- Zr3AgZn2 in P4/mmm, No. 123, neutral Zr monovacancy (8-fold site), 24-atom cell: HISS density of states within about 0.4 eV of the Fermi level 0.616 states/eV per atom
- Pt8Au in I4/mmm, No. 139, neutral Pt monovacancy (next to 1 Au and 11 Pt), 27-atom cell: r²SCAN+SOC density of states within about 0.4 eV of the Fermi level 1.265 states/eV per atom
- Y2Pt9Ag in P4/mmm, No. 123, neutral antisite Pt on the Y sublattice, 24-atom cell: PBEsol density of states within about 0.4 eV of the Fermi level 0.918 states/eV per atom
- IrB3 in P-6m2, No. 187, neutral B monovacancy (6-fold site), 72-atom cell: GAM density of states within about 0.4 eV of the Fermi level 0.409 states/eV per atom
- CsCl-type IrAl, Ir-site Au, 1 in 16: r²SCAN-L density of states within about 0.4 eV of the Fermi level 0.374 states/eV per atom
- MoCo3Si4 in R3, No. 146: r²SCAN+SOC density of states within about 0.4 eV of the Fermi level 0.687 states/eV per atom
- NbPtGe in P21/m, No. 11, neutral Nb monovacancy (next to 5 Ge and 5 Pt), 36-atom cell: r²SCAN density of states within about 0.4 eV of the Fermi level 0.490 states/eV per atom
- Sc3ZrSn2N2 in P3m1, No. 156: HSEsol density of states within about 0.4 eV of the Fermi level 0.323 states/eV per atom
- TaMo4CN4 in P3m1, No. 156, neutral antisite Ta on the Mo sublattice (site 1 of 4), 40-atom cell: r²SCAN+D3(BJ) density of states within about 0.4 eV of the Fermi level 0.368 states/eV per atom
- Ru6Pt in P-3m1, No. 164: r²SCAN density of states within about 0.4 eV of the Fermi level 0.868 states/eV per atom
- Sc2Ge2Te5 in R3m, No. 160, neutral native Ge interstitial, 36-atom cell: OFR2 density of states within about 0.4 eV of the Fermi level 0.240 states/eV per atom
- TiPt2CuAl2 in P2/m: r²SCAN density of states within about 0.4 eV of the Fermi level 0.412 states/eV per atom
- Ta2Nb2V3C7 in R-3m, Pb substituting for V (site 2 of 2), 16.7% Pb: BEEF-vdW density of states within about 0.4 eV of the Fermi level 0.441 states/eV per atom
- Zr3Ta4C7 in P1, neutral C vacancy (site 3 of 7), 42-atom cell: r²SCAN density of states within about 0.4 eV of the Fermi level 0.241 states/eV per atom
- Mn2PtNi9 in Cmmm, No. 65, neutral C interstitial, 24-atom cell: PBEsol density of states within about 0.4 eV of the Fermi level 1.248 states/eV per atom, spin polarisation near the Fermi level -3.73 %, net spin moment of the cell 19.43 μB, largest spin moment on one atom 3.242 μB
- L12 Ni3Ge, Ge-site Ga, 12.5% Ga: r²SCAN density of states within about 0.4 eV of the Fermi level 0.721 states/eV per atom
- Nb7C3N4 in P-6m2, No. 187, C-site B (site 2 of 2), 16.7% B: HSE06 density of states within about 0.4 eV of the Fermi level 0.332 states/eV per atom
- Mo7Ag in C2/m, Zn substituting for Ag, 1 in 4: r²SCAN density of states within about 0.4 eV of the Fermi level 0.658 states/eV per atom
- Cr3Si-type Mo3Al: r²SCAN-L density of states within about 0.4 eV of the Fermi level 0.450 states/eV per atom
- Cr4AuGaC2 in P-6m2: HISS density of states within about 0.4 eV of the Fermi level 0.373 states/eV per atom
- Sc2RuPd in P4/mmm, No. 123: SCAN (remark: doubtful) density of states within about 0.4 eV of the Fermi level 0.287 states/eV per atom
- K3ZrNb2O9 in P-3m1: r²SCAN+D3(BJ)+SOC density of states within about 0.4 eV of the Fermi level 0.389 states/eV per atom
- La3AgAl3Ge2 in P31m, No. 157, neutral Ge monovacancy, 27-atom cell: r²SCAN density of states within about 0.4 eV of the Fermi level 0.478 states/eV per atom
- Ir2RhNiAl4 in P4mm, No. 99, neutral Al monovacancy (next to 6 Al, 4 Ir and 4 Ni), 32-atom cell: r²SCAN density of states within about 0.4 eV of the Fermi level 0.256 states/eV per atom
- ZrPtSi2 in P21/m, No. 11, neutral Pt monovacancy, 32-atom cell: r²SCAN density of states within about 0.4 eV of the Fermi level 0.271 states/eV per atom
- Nb2Pt3S6Se4 in P3m1, No. 156, neutral antisite Pt on the S sublattice (site 3 of 6), 45-atom cell: rVV10 density of states within about 0.4 eV of the Fermi level 0.374 states/eV per atom
- Sr2Cu3Al6 in P31m, No. 157, neutral Cu monovacancy, 33-atom cell: PBEsol density of states within about 0.4 eV of the Fermi level 0.454 states/eV per atom
- Ru3Pt3Ag4Cu4 in P-1, No. 2: r²SCAN density of states within about 0.4 eV of the Fermi level 0.709 states/eV per atom, shear modulus (Hill average) 64.75 GPa, Young's modulus (Hill average) 172.7 GPa, highest zone-centre vibration of the computed cell 229.8 cm⁻¹, energy of mixing from Pt3Ag2Cu2 and Ru3Ag2Cu2 in the C2/m structure 8.504 meV/atom, Poisson's ratio (Hill average) 0.333
- Na2TcI6 in R-3, No. 148, I-site Cl, 1 in 24: r²SCAN+rVV10 density of states within about 0.4 eV of the Fermi level 0.822 states/eV per atom
- Pd9AgZn2 in P4/mmm, No. 123: vdW-DF2 density of states within about 0.4 eV of the Fermi level 0.855 states/eV per atom
- RuRhAl12 in Amm2, No. 38, neutral B interstitial, 28-atom cell: r²SCAN density of states within about 0.4 eV of the Fermi level 0.297 states/eV per atom
- fcc Fe in Fm-3m, Al substituting for Fe, 1 in 27: PBEsol (remark: doubtful) density of states within about 0.4 eV of the Fermi level 1.373 states/eV per atom, spin polarisation near the Fermi level 0.46 %, net spin moment of the cell 9.243 μB, largest spin moment on one atom 1.308 μB